DFT results

| Formula | System | Theory | Remark | Result |
|---|---|---|---|---|
| amorphous phase of In-Ga-Zn-O with 2:1:2 cation stoichiometry | 11 O atoms (those within 4 Å of the defect) at an O vacancy (charge 0; the missing O was bonded to 2 In and 2 Ga; nearest metals In at 1.9 Å, Ga at 2.1 Å, Ga at 2.2 Å, In at 2.4 Å and Zn at 2.9 Å) | r2SCAN | not checked against measurements; a learned potential made the glass; it may ionize in a larger cell | average initial-state O 1s BE shift vs. the same atoms in the defect-free cell 0.16 eV |
| amorphous In2O3 | In atom (bonded to 6 O; 3.41 Å from the defect) at an O vacancy (charge +2; the missing O was bonded to 3 In; nearest metals In at 2.1 Å, In at 2.2 Å, In at 2.5 Å, In at 3.4 Å and In at 3.8 Å) | r2SCAN | not checked against measurements; a learned potential made the glass; without the cell's charged background, about 0.2 eV higher per unit of positive charge; with the core hole its sign may differ | In 1s BE shift (initial state only) vs. mean In BE of the defect-free film -0.34 eV; defect-induced initial-state shift in the In 1s binding energy of the same atom -0.03 eV |